Calculated properties

When CoNi₂Si₆(001) (space group No. 71) (t_film = 22.7 Å) is calculated with DFT (PBE), the D(E) averaged from about 0.2 eV below to about 0.2 eV above EF is 0.168 states/eV per atom.